Computed values

[DFT-HSE06] B0.938Mo0.062P [F-43m], randomly substituted solid solution: calculated band gap = 0.90 eV
[DFT-r2SCAN] zeta-Nb2O5: calculated band gap = 3.05 eV [expt.: Nb2O5 (amorphous): band gap = 3.4 eV]